DFT results

With r2SCAN, we obtain for an ordered alloy with Sn on 1 of 16 Mo sites in molybdenum (Im-3m) (Mo15Sn (Pm-3m), neutral cell, [100] uniaxial tension with lateral and shear stresses relaxed) a lateral strain normal to both the tensile axis and [010] at 1% elongation of -0.3 %, a lateral strain normal to both the tensile axis and [010] at 2.5% elongation of -0.7 %, a lateral strain normal to both the tensile axis and [010] at 5% elongation of -1.4 %, a lateral strain normal to both the tensile axis and [010] at 7.5% elongation of -2.1 %, a lateral strain normal to both the tensile axis and [010] at 10% elongation of -2.8 % and a lateral strain normal to both the tensile axis and [010] at 12.5% elongation of -3.7 %.